{"formula": "Cu2Te", "sg": "Imm2, #44", "xc": "LDA", "ΔHf [eV/atom]": 0.21, "experiment": "Cu2Te (phase not stated): formation enthalpy -10 kcal/mol (298 K)"}
{"formula": "ordered AgLiTa1.5Nb0.5O6", "sg": "R3, #146", "xc": "PBEsol", "theoretical smallest valence-to-conduction band gap at the same k-point [eV]": 2.043}
{"formula": "Na3PO4", "sg": "I-42m, #121", "xc": "LDA", "remark": "without LO-TO splitting", "top zone-centre optical mode [cm^-1]": 992}
{"formula": "L12 YAl3", "xc": "PET-OMat-S (machine-learned potential)", "vL (polycrystal) [km s⁻¹]": 6.328, "vt (polycrystal) [km s⁻¹]": 3.900, "elastic Debye temperature θD [K]": 476.9}
{"formula": "TiSnSSe3", "case": "atomically thin sheet, εxx = +2%, other strain components zero, x ∥ shortest lattice vector", "xc": "PET-OMAD-S (machine-learned potential)", "remark": "without LO-TO splitting", "top zone-centre optical mode [cm^-1]": 312}
{"formula": "Cd6S3Se2Te", "sg": "P3m1, #156", "xc": "MACE-MPA-0 (machine-learned potential)", "elastic stiffness constant C44 [GPa]": 11.78, "Hill-averaged Poisson ratio": 0.357, "vL (polycrystal) [km s⁻¹]": 3.477, "vt (polycrystal) [km s⁻¹]": 1.639, "elastic Debye temperature θD [K]": 178.2}
{"formula": "beta′-AgZn", "sg": "Pm-3m", "case": "+1.5% shear strain between [001] and [110]", "xc": "PW91", "electronic density of states near the Fermi level (within about 0.2 eV) [states/eV per atom]": 0.243, "⟨vF⟩ [10⁵ m/s]": 14.17}
{"formula": "SnPbSi6", "sg": "R3m, #160", "case": "at the lattice parameters of SnGeSi6", "xc": "MACE-MPA-0 (machine-learned potential)", "Hill-averaged shear modulus GH [GPa]": 24.43, "isotropic Young's modulus in the Voigt–Reuss–Hill (VRH) scheme [GPa]": 64.72, "elastic stiffness constant C11 [GPa]": 96.37, "elastic stiffness constant C12 [GPa]": 48.92, "elastic stiffness constant C13 [GPa]": 37.72, "elastic stiffness constant C33 [GPa]": 111.7}
{"formula": "PbSi4C2Ge3", "sg": "R3m, #160", "case": "(0001) in-plane biaxial strain of +2.4%", "xc": "GFN1-xTB (tight binding)", "electronic density of states near the Fermi level (within about 0.2 eV) [states/eV per atom]": 0.215}
{"formula": "ordered Al0.75Ga0.25Sb", "sg": "P-43m, #215", "xc": "PBE", "theoretical smallest valence-to-conduction band gap at the same k-point [eV]": 0.608}
{"formula": "SrLaGaO4", "sg": "I4mm, #107", "case": "(110) in-plane biaxial strain of +0.75%", "xc": "PBE+D3", "theoretical smallest valence-to-conduction band gap at the same k-point [eV]": 3.520}
{"formula": "Ti2HfCN2", "sg": "Imm2, #44", "case": "-0.5% uniaxial strain parallel to [100]", "xc": "PBEsol", "electronic density of states near the Fermi level (within about 0.2 eV) [states/eV per atom]": 0.357, "elastic strain energy [meV/atom]": 0.350, "uniaxial stress σ (positive in tension) [GPa]": -2.236}